Simulation summary

* Pb2Si (Fm-3m, cubic): PET-OMAD-S (machine-learned potential) (remark: without LO-TO splitting) highest phonon wavenumber at q = 0 (without LO–TO splitting) 156 cm⁻¹
* rock-salt TiN (Fm-3m): DFT-PBEsol (remark: without LO-TO splitting) highest phonon wavenumber at q = 0 (without LO–TO splitting) 536 cm⁻¹